DFT results

formula; space group; system; method; result
La2Zn3AlGe4; P-4m2; -; PBEsol; bulk modulus K 79 GPa
intermetallic Ru₂Co; No. 187; (112̄0) slab, d_slab = 6.6 Å; r2SCAN; magnetic moment per atom 1.03 μB/atom